Formula	Symmetry	Case	Theory	Remark	Result	experiment
SnS	P2_12_12_1, no. 19	(001)-oriented surface, 19.4 Å film	MS0	-	calculated minimum vertical band gap 0.701 eV	bulk SnS (orthorhombic, Pnma): smallest direct gap = 1.3 eV (bulk)
HoPtSi	Pnma, no. 62	-	MACE-MPA-0 (machine-learned potential)	-	volume per atom 18.6 Å3/atom	-
RbLiTe	P4/nmm, no. 129	-	AK13	-	effective mass of electrons 0.73 m₀	-
YHBrI	-	V(Br)^{0} defect in a sheet, 36-atom cell	HSE06	doubtful	VBM depth below vacuum 4.42 eV	-
CaPb2Br6	C2/m, no. 12	two-dimensional crystal, 2 layers	rVV10	-	VBM depth below vacuum 7.03 eV	-
HfV6P4	P-6m2, no. 187	-	r²SCAN	doubtful: the average over energy may be far from the value at the Fermi level itself, and can even change the other way	D(E) averaged from about 0.4 eV below to about 0.4 eV above EF 0.787 states/eV per atom	-
Ni3GaTe2	P6_3/mmc, no. 194	two-dimensional crystal, 4 layers	PBEsol+DMFT	-	calculated band-gap energy 0.00 eV	-
Mg3ZnGa4	P-1, no. 2	Zn(Ga)^{0} defect, 32-atom cell, from the pure elements	HSE06	doubtful: it includes the strain energy of another functional's geometry	energy of formation 0.01 eV	-
Y5Ge3	P6_3/mcm, no. 193	Zr(Y) defect (8-fold site), 1 in 20	PBEsol	-	energy of substitution 0.33 eV	-
Zr3IrRh2Zn3	P31m, no. 157	V(Rh)^{0} defect, 27-atom cell, from the pure elements	PBEsol	-	energy of formation 2.57 eV	-
AgBSe2	-	(110) thin film, about 8 Å thick (on the ordered crystal's own axes)	TM	-	electron affinity χ 3.74 eV	-
Cs2TiF4Cl2	C2/m, no. 12	-	PBEsol	doubtful	effective mass of electrons 8.09 m₀	-
SnGe12Si3	P3m1, no. 156	V(Si)^{0} defect (site 3 of 3), 64-atom cell, from the pure elements	r²SCAN	doubtful	energy of formation 2.32 eV	-
TeSe2	-	neutral Se vacancy in a sheet, 36-atom cell	r²SCAN	doubtful: the cells may differ in a second way, such as a distortion that only some of them made, so their differences needn't come from the stated change	VBM depth below vacuum 5.50 eV	-
MnAt2	C2/m, no. 12	Cu(i)^{0} defect, 36-atom cell	r2SCAN+rVV10	doubtful	net spin magnetization integrated over the cell 0.000 μB; largest local magnetic moment (spin contribution) 4.623 μB	-
Nb2Ru	P-3m1, no. 164	(11-20)-oriented surface, 9.0 Å film	MS-PBEl	doubtful: it includes the strain energy of another functional's geometry	γ_surf 2.55 J m-2	-